First-principles data

formula; space group; system; functional; remark; result
triclinic LiMoS2; P-1; -; HSE06 with spin–orbit coupling; -; thermopower S (undoped, T = 900 K) -445 μV K⁻¹
trigonal BaAg2S2; P-3m1; -; r²SCAN; -; "rms atomic displacement of silver per Cartesian direction at 298 K 0.157 Å; rms atomic displacement of barium per Cartesian direction at 298 K 0.103 Å; rms atomic displacement of sulfur per Cartesian direction at 298 K 0.105 Å"
triclinic Ga2CrS4; P-1; -; r²SCAN+rVV10; -; "minimum Ga–S interatomic distance 2.21 Å; minimum Cr–S interatomic distance 2.43 Å"
monoclinic CuAu2F8; P21/c; calculated at 300 K; r²SCAN; -; "100 × F_cubic/F_harmonic at classical thermal displacements 18; 4ph percentage of the scattering rate of heat-carrying modes 13; off-diagonal contribution to lattice thermal conductivity in percent 15"
orthorhombic MgZnTe2; Pmn21; electrons; r²SCAN with spin–orbit coupling; -; "maximum PF/τ at 300 K 10 ×10¹⁰ W/(m K² s); maximum PF/τ at 600 K 33 ×10¹⁰ W/(m K² s); maximum PF/τ at 900 K 61 ×10¹⁰ W/(m K² s)"
monoclinic Ru2AsP3; Pm; -; r²SCAN; -; "d_NN(P–P) 2.29 Å; minimum As–P interatomic distance 2.32 Å; minimum Ru–P interatomic distance 2.32 Å"
rhombohedral Ba6Lu2W3O18; R-3m; -; r²SCAN; -; highest LO frequency of the IR-active modes 852 1/cm
monoclinic LiCu(SO4)F; C2/c; -; r²SCAN; -; "rms atomic displacement of lithium per Cartesian direction at 0 K 0.100 Å; rms atomic displacement of copper per Cartesian direction at 0 K 0.045 Å; rms atomic displacement of sulfur per Cartesian direction at 0 K 0.042 Å; rms atomic displacement of oxygen per Cartesian direction at 0 K 0.063 Å; rms atomic displacement of fluorine per Cartesian direction at 0 K 0.064 Å"
Zr2Pt2InSb; I-42d; -; r²SCAN with spin–orbit coupling; The undoped crystal's own electrons and holes change the coefficient by 10 μV/K or more up to 10¹⁹ per cm³ at 900 K, and the second set's often at heavier doping and lower temperature too. Those values hang on the gap, and on giving electrons and holes the same relaxation time. HSE06 gives these bands a gap of 1.16 eV; "intrinsic Seebeck coefficient at 600 K with DOS scattering 105 μV K⁻¹; intrinsic Seebeck coefficient at 900 K with DOS scattering -22 μV K⁻¹"
Li2Nb4O11; C2/m; holes; r²SCAN with spin–orbit coupling; The holes are so heavy that they may hop rather than move in bands, which the calculation assumes; "maximum PF/τ at 300 K 13 ×10¹⁰ W/(m K² s); maximum PF/τ at 600 K 15 ×10¹⁰ W/(m K² s); maximum PF/τ at 900 K 15 ×10¹⁰ W/(m K² s)"
orthorhombic CaSn2O4; Imma; electrons; r²SCAN with spin–orbit coupling; -; "maximum PF/τ at 300 K 12 ×10¹⁰ W/(m K² s); maximum PF/τ at 600 K 31 ×10¹⁰ W/(m K² s); maximum PF/τ at 900 K 47 ×10¹⁰ W/(m K² s)"
orthorhombic Ba4TeSe3; Pmmm; -; r²SCAN+rVV10; -; c_v at 298 K 0.214 kJ/(kg K)
KReO4; I41/a; holes; r²SCAN with spin–orbit coupling; The holes are so heavy that they may hop rather than move in bands, which the calculation assumes; "thermopower at 900 K for a doping level of 1e+18 cm⁻³ 908 μV K⁻¹; thermopower at 900 K for a doping level of 1e+19 cm⁻³ 710 μV K⁻¹; thermopower at 900 K for a doping level of 1e+20 cm⁻³ 511 μV K⁻¹; thermopower at 900 K for a doping level of 1e+21 cm⁻³ 313 μV K⁻¹"
Hg2PCl2; C2/m; -; r²SCAN and r²SCAN+rVV10; -; "optical permittivity ε_opt 6.32; ionic permittivity 16.5; index of refraction (n) 2.51; optical birefringence 0.137; below-gap reflectance 0.186; electronic polarizability 18.0 Å³ per formula unit"
trigonal Rb2NbF6; P-3m1; -; r²SCAN; -; "maximum phonon frequency 601 1/cm; highest long-wavelength LO phonon frequency ω_LO 601 1/cm; average phonon wavenumber 212 1/cm; Debye temperature θ_D from the average phonon frequency 406 K; largest gap in the vibrational density of states (VDOS) 48 1/cm; zero-point vibrational energy (ZPVE) 39.3 meV atom⁻¹"
monoclinic AuSbO4; Cc; calculated at 300 K; r²SCAN; -; "lattice heat conductivity 9.4 W/(m K); κ_L (isotopically pure) 9.4 W/(m K); phonon thermal conductivity κ_ph in grains of size 100 nm 5.7 W/(m K); lattice thermal diffusivity α_L 3.6 mm²/s; C_V per unit volume 2.59 MJ/(m³ K); anharmonic phonon line width in % of frequency (heat-capacity-weighted average) 1.6"
tetragonal BiCu3Se4; I-42m; -; PBEsol with spin–orbit coupling; -; "temperature coefficient of resistance (TCR) at 300 K 0.35 % per K; electrical resistivity at 77 K 19 μΩ cm; 8 nm wire resistivity at 300 K along the best of three axes 110 μΩ cm; electronic mean free path λ at T = 300 K weighted by contribution to the current 3.1 nm; τ_Drude (300 K) 8.7 fs; κ_e (Wiedemann–Franz, 300 K) 8.2 W/(m K)"
rhombohedral SrLa2HfO6; R3; electrons; r²SCAN with spin–orbit coupling; -; "thermopower at 300 K for a doping level of 1e+18 cm⁻³ -442 μV K⁻¹; thermopower at 300 K for a doping level of 1e+19 cm⁻³ -249 μV K⁻¹; thermopower at 300 K for a doping level of 1e+20 cm⁻³ -91 μV K⁻¹; thermopower at 300 K for a doping level of 1e+21 cm⁻³ -48 μV K⁻¹"
monoclinic Ag2Zn3F8; C2/m; -; r²SCAN; -; "minimum Zn–F interatomic distance 2.00 Å; minimum Ag–F interatomic distance 2.35 Å"
monoclinic Sr2PtHfO6; C2/m; electrons; HSE06 with spin–orbit coupling; -; "maximum PF/τ at 300 K 24 ×10¹⁰ W/(m K² s); maximum PF/τ at 600 K 55 ×10¹⁰ W/(m K² s); maximum PF/τ at 900 K 87 ×10¹⁰ W/(m K² s)"
tetragonal RbNbO3; P4mm; -; r²SCAN; without LO-TO splitting; top zone-centre optical mode 854 1/cm
trigonal CdZn4Te5; P3m1; holes; HSE06 with spin–orbit coupling; -; "thermopower at 900 K for a doping level of 1e+18 cm⁻³ 500 μV K⁻¹; thermopower at 900 K for a doping level of 1e+19 cm⁻³ 307 μV K⁻¹; thermopower at 900 K for a doping level of 1e+20 cm⁻³ 156 μV K⁻¹"
CaZnSn; P63mc; -; r²SCAN; -; "lattice vibrational free energy at 50 K 25 meV atom⁻¹; lattice vibrational free energy at 100 K 20 meV atom⁻¹; lattice vibrational free energy at 200 K -3 meV atom⁻¹; lattice vibrational free energy at 298 K -37 meV atom⁻¹; lattice vibrational free energy at 600 K -185 meV atom⁻¹; lattice vibrational free energy at 1000 K -442 meV atom⁻¹"
Ge2Se3; R-3m; -; r²SCAN+rVV10; -; "rms atomic displacement of germanium per Cartesian direction at 0 K 0.047 Å; rms atomic displacement of selenium per Cartesian direction at 0 K 0.044 Å"